{"formula": "ordered CdS0.4Se0.2Te0.4", "sg": "R3m, no. 160", "xc": "PET-OMat-S (machine-learned potential)", "minimum optical phonon frequency ω_min at the Γ point (imaginary modes negative) [1/cm]": 23.46}
{"formula": "potassium aurate", "sg": "Cmcm, no. 63", "case": "biaxially strained by +0.75% in the (001) plane", "xc": "DSH", "theoretical energy gap [eV]": 5.3}
{"formula": "ordered W1.5Mo0.5Rh", "sg": "Fmm2, no. 42", "xc": "PET-MAD-S 1.6 (machine-learned potential)", "remark": "without LO-TO splitting", "maximum zone-center phonon frequency (no LO-TO splitting) [1/cm]": 349}
{"formula": "PtAgC4N4", "sg": "Cmcm, no. 63", "case": "at the lattice parameters of NiAgC4N4", "xc": "HSE06+D3(BJ)", "theoretical energy gap [eV]": 0.0}
{"formula": "K3H2Br", "sg": "P-3m1, no. 164", "xc": "PBEsol+D3(BJ)-ATM", "E_form [eV per atom]": -0.8}
{"formula": "ordered Cd0.625Hg0.375S", "sg": "P3m1, no. 156", "case": "(0001)-plane biaxial strain: -3%, cell clamped out of plane", "xc": "PET-MAD-S 1.6+D3(BJ) (machine-learned potential)", "remark": "without LO-TO splitting", "maximum zone-center phonon frequency (no LO-TO splitting) [1/cm]": 329}
{"formula": "K6OSI2", "sg": "Fm-3m, no. 225", "xc": "GGA-PBEsol", "remark": "without LO-TO splitting", "maximum zone-center phonon frequency (no LO-TO splitting) [1/cm]": 266}
{"formula": "SrLa2O4", "sg": "Fd-3m", "xc": "GGA-PBEsol", "minimum optical phonon frequency ω_min at the Γ point (imaginary modes negative) [1/cm]": 61.04}
{"formula": "KInSTe", "sg": "Cc", "xc": "HSE06", "E_form [eV per atom]": -0.9}
{"formula": "ordered AlSb0.5As0.5", "sg": "P4/mmm, no. 123", "xc": "OFR2", "remark": "doubtful: the cell and its end members may not have kept one structure", "enthalpy of mixing ΔH_mix from the Fm-3m end members AlAs and AlSb [meV atom⁻¹]": 65.00}
{"formula": "AsPTe3", "sg": "Cm", "xc": "HSE06+D3(BJ)", "mean atomic volume [Å³/atom]": 26}
{"formula": "Pt3Si", "sg": "I4/mcm, no. 140", "xc": "PET-OMAD-S (machine-learned potential)", "mean atomic volume [Å³/atom]": 14}
{"formula": "LaNi2Ge2", "sg": "I4/mmm, no. 139", "xc": "HSE06", "D(E) averaged from about 0.2 eV below to about 0.2 eV above E_F [states/eV per atom]": 0.521}
{"formula": "GaScIn2N4", "sg": "Cm", "case": "-2% biaxial strain in the (100) plane", "xc": "r²SCAN", "remark": "without LO-TO splitting", "maximum zone-center phonon frequency (no LO-TO splitting) [1/cm]": 645}
{"formula": "YLiO2", "sg": "R-3m, no. 166", "xc": "GGA-PBEsol", "total (electronic + ionic) dielectric constant": 23}
{"formula": "Si3N", "sg": "P6322, no. 182", "xc": "HSE06", "mean atomic volume [Å³/atom]": 12}
{"formula": "WNb2CN2", "sg": "Amm2, no. 38", "xc": "PET-OMat-S (machine-learned potential)", "mean atomic volume [Å³/atom]": 11}
{"formula": "B2PSb", "sg": "P-4m2", "xc": "GGA-PBEsol", "mean atomic volume [Å³/atom]": 14}
{"formula": "Ta5NbN6", "sg": "Imm2, no. 44", "xc": "PET-MAD-S 1.6 (machine-learned potential)", "mean atomic volume [Å³/atom]": 11}
{"formula": "Ge2SiN4", "sg": "Fd-3m", "case": "+2% biaxial strain in the (111) plane", "xc": "GLLB-SC", "theoretical energy gap [eV]": 3.2}
{"formula": "BaHSCl", "sg": "P63mc, no. 186", "xc": "GGA-PBEsol", "mean atomic volume [Å³/atom]": 25}
{"formula": "delafossite YCuO2", "sg": "R-3m", "case": "+2% uniaxial strain along [11-20], other dimensions held", "xc": "HSE06", "theoretical energy gap [eV]": 3.9, "experimental value": "unstrained YCuO2 (phase not stated): optical gap 3.5 eV"}
{"formula": "ordered In0.5Al0.5P0.5As0.5", "sg": "R3m, no. 160", "case": "biaxially strained by +1% in the (0001) plane", "xc": "r²SCAN", "theoretical energy gap [eV]": 1.6}
{"formula": "ordered LaSn0.25Ge0.75", "sg": "Cm, no. 8", "xc": "GGA-PBEsol", "mean atomic volume [Å³/atom]": 27}